Simulation summary

crystal	case	method	remark	initial-state In 1s binding-energy shift (relative to its element's mean in the defect-free film) [eV]	initial-state In 1s binding-energy shift (relative to the same atom without the defect) [eV]
amorphous In-Ga-Zn-O (In:Ga:Zn = 3:2:1)	In atom (bonded to 6 O; 3.31 Å from the defect) at interstitial H (charge +1; as a hydroxyl; nearest metals Ga at 2.5 Å, In at 2.6 Å, In at 2.8 Å, In at 3.1 Å and In at 3.3 Å)	r2SCAN meta-GGA	not checked against measurements; a learned potential made the glass; without the cell's charged background, about 0.2 eV higher per unit of positive charge; with the core hole its sign may differ	0.65	0.06
amorphous In-Ga-Zn oxide (In:Ga:Zn = 2:1:2)	In atom (bonded to 5 O; 3.65 Å from the defect) at an O vacancy with one H 3.2 Å away (charge -1; as H on metal; the missing O was bonded to 1 In, 1 Ga and 2 Zn; the metals nearest to the vacant site are Ga at 1.5 Å, In at 1.9 Å, Zn at 2.2 Å, In at 3.0 Å and In at 3.6 Å)	r2SCAN meta-GGA	not checked against measurements; a learned potential made the glass; metals trap two of the electrons, and in HSE06 such forms are almost never as stable as charge +1; without the cell's charged background, about 0.2 eV higher per unit of positive charge; with the core hole its sign may differ	0.27	0.07
amorphous indium-zinc oxide (1:1 In:Zn)	In atom (bonded to 6 O; 3.34 Å from the defect) at interstitial H (charge -1; as a hydroxyl; nearest metals In at 2.5 Å, In at 2.5 Å, In at 2.7 Å, Zn at 2.8 Å and In at 2.9 Å)	r2SCAN meta-GGA	not checked against measurements; a learned potential made the glass; it may ionize in a larger cell; metals trap two of the electrons, and in HSE06 such forms are almost never as stable as charge +1; without the cell's charged background, about 0.2 eV higher per unit of positive charge; with the core hole its sign may differ	-0.16	-0.14
amorphous indium-zinc oxide (5:1 In:Zn)	In atom (bonded to 5 O; 3.01 Å from the defect) at interstitial H (charge +1; as a hydroxyl; nearest metals Zn at 2.5 Å, In at 2.6 Å, In at 2.6 Å, In at 3.0 Å and Zn at 3.2 Å)	r2SCAN meta-GGA	not checked against measurements; a learned potential made the glass; without the cell's charged background, about 0.2 eV higher per unit of positive charge; with the core hole its sign may differ	-0.08	0.09
amorphous indium-gallium oxide (2:1 In:Ga)	In atom (with a share of the trapped electrons; neighbours O at 2.05, 2.13, 2.14 and 2.35 Å; nearest metal Ga at 3.27 Å; 1.92 Å from the defect) at an O vacancy (charge 0; the missing O was bonded to 2 In and 1 Ga; nearest metals In at 1.9 Å, In at 2.1 Å, Ga at 2.2 Å, In at 3.6 Å and In at 3.6 Å)	r2SCAN meta-GGA	not checked against measurements; a learned potential made the glass; it may ionize in a larger cell; with the core hole its sign may differ	0.01	0.41
amorphous In-Ga-Zn-O (In:Ga:Zn = 10:1:1)	In atom (bonded to 5 O; 3.00 Å from the defect) at an O vacancy holding two H (charge +2; as one H on metal and a hydroxyl; the missing O was bonded to 3 In and 1 Ga; nearest metals Ga at 1.8 Å, In at 2.2 Å, In at 2.5 Å, In at 2.8 Å and In at 3.6 Å)	r2SCAN meta-GGA	not checked against measurements; a learned potential made the glass; includes a lasting rearrangement of the glass; without the cell's charged background, about 0.2 eV higher per unit of positive charge; with the core hole its sign may differ	0.00	0.29
amorphous indium-gallium oxide (3:1 In:Ga)	In atom (bonded to 6 O; 3.90 Å from the defect) at an O vacancy holding one H (charge +1; as H on metal; the missing O was bonded to 4 In; nearest metals In at 1.9 Å, In at 2.3 Å, In at 2.6 Å, In at 2.8 Å and In at 3.3 Å)	r2SCAN meta-GGA	not checked against measurements; a learned potential made the glass; without the cell's charged background, about 0.2 eV higher per unit of positive charge; with the core hole its sign may differ	0.34	0.10
low-density a-InGaZnO4 (ρ = 4.75 g/cm³)	In atom (neighbours O at 2.09, 2.09, 2.25 and 2.34 Å; H at 1.74 Å; nearest metal Zn at 3.03 Å; 1.74 Å from the defect) at two interstitial H from a split H2 (charge 0; as one H on metal and a hydroxyl; the metals nearest to either H are In at 1.7 Å, Zn at 2.4 Å, Zn at 2.4 Å, In at 2.8 Å and Zn at 3.4 Å)	r2SCAN meta-GGA	not checked against measurements; a learned potential made the glass; the structure isn't a minimum in HSE06; with the core hole its sign may differ	0.02	-0.04
amorphous In-Ga-Zn-O (In:Ga:Zn = 5:1:6)	In atom (bonded to 6 O; 2.65 Å from the defect) at interstitial H (charge +1; as a hydroxyl; nearest metals Ga at 2.4 Å, In at 2.6 Å, Zn at 2.9 Å, In at 3.1 Å and In at 3.2 Å)	r2SCAN meta-GGA	not checked against measurements; a learned potential made the glass; without the cell's charged background, about 0.2 eV higher per unit of positive charge; with the core hole its sign may differ	-0.21	-0.17
amorphous indium-zinc oxide (1:2 In:Zn)	In atom (bonded to 6 O; 3.44 Å from the defect) at an O vacancy (charge +2; the missing O was bonded to 2 In and 2 Zn; nearest metals Zn at 1.7 Å, In at 2.2 Å, In at 2.3 Å, Zn at 2.9 Å and Zn at 3.2 Å)	r2SCAN meta-GGA	not checked against measurements; a learned potential made the glass; without the cell's charged background, about 0.2 eV higher per unit of positive charge; with the core hole its sign may differ	0.37	0.16
amorphous In-Ga-Zn oxide (In:Ga:Zn = 1:2:1)	In atom (bonded to 4 O; to 5 O without the defect; 2.88 Å from the defect) at an O vacancy holding two H (charge +2; as one H on metal and a hydroxyl; the missing O was bonded to 1 In, 1 Ga and 1 Zn; nearest metals Zn at 1.9 Å, Ga at 2.1 Å, In at 2.9 Å, Ga at 3.3 Å and Ga at 3.3 Å)	r2SCAN meta-GGA	not checked against measurements; a learned potential made the glass; without the cell's charged background, about 0.2 eV higher per unit of positive charge; with the core hole its sign may differ	0.97	0.32
amorphous In-Ga-Zn oxide (In:Ga:Zn = 3:1:1)	In atom (bonded to 6 O; 3.42 Å from the defect) at an O vacancy holding two H (charge 0; as two H on metals; the missing O was bonded to 1 In and 2 Ga; nearest metals Ga at 2.0 Å, Ga at 2.2 Å, In at 2.7 Å, In at 3.4 Å and In at 3.6 Å)	r2SCAN meta-GGA	not checked against measurements; a learned potential made the glass; with the core hole its sign may differ	0.04	0.08
amorphous indium-gallium oxide (1:1 In:Ga)	In atom (bonded to 5 O; 3.58 Å from the defect) at an O vacancy holding one H (charge +1; as H on metal; the missing O was bonded to 2 In and 1 Ga; nearest metals Ga at 1.7 Å, In at 2.2 Å, In at 2.3 Å, In at 3.6 Å and In at 3.7 Å)	r2SCAN meta-GGA	not checked against measurements; a learned potential made the glass; without the cell's charged background, about 0.2 eV higher per unit of positive charge; with the core hole its sign may differ	-0.13	-0.01
amorphous indium-gallium oxide (1:2 In:Ga)	In atom (bonded to 5 O and 1 H; to 5 O without the defect; 1.94 Å from the defect) at an O vacancy holding one H (charge -1; as H on metal; the missing O was bonded to 2 Ga; nearest metals Ga at 1.4 Å, Ga at 1.7 Å, Ga at 2.6 Å, In at 2.9 Å and In at 3.5 Å)	r2SCAN meta-GGA	not checked against measurements; a learned potential made the glass; metals trap two of the electrons, and in HSE06 such forms are almost never as stable as charge +1; without the cell's charged background, about 0.2 eV higher per unit of positive charge; with the core hole its sign may differ	0.05	-0.37
amorphous In2O3 (a-In2O3)	In atom (with a share of the trapped electrons; neighbours O at 2.04, 2.07, 2.09 and 2.12 Å; nearest metal In at 3.14 Å; 5.09 Å from the defect) at interstitial H (charge -1; as a hydroxyl; nearest metals In at 2.5 Å, In at 2.7 Å, In at 2.9 Å, In at 2.9 Å and In at 3.1 Å)	r2SCAN meta-GGA	not checked against measurements; a learned potential made the glass; the structure isn't a minimum in HSE06; it may ionize in a larger cell; metals trap two of the electrons, and in HSE06 such forms are almost never as stable as charge +1; without the cell's charged background, about 0.2 eV higher per unit of positive charge; with the core hole its sign may differ	0.01	0.45
amorphous In-Ga-Zn-O (In:Ga:Zn = 1:3:2)	In atom (bonded to 6 O; 3.99 Å from the defect) at interstitial H (charge -1; as H on metal; nearest metals Zn at 1.7 Å, Zn at 1.7 Å, Ga at 2.6 Å, Ga at 3.0 Å and Zn at 3.6 Å)	r2SCAN meta-GGA	not checked against measurements; a learned potential made the glass; usually not the lowest form at this charge; without the cell's charged background, about 0.2 eV higher per unit of positive charge; with the core hole its sign may differ	0.28	0.05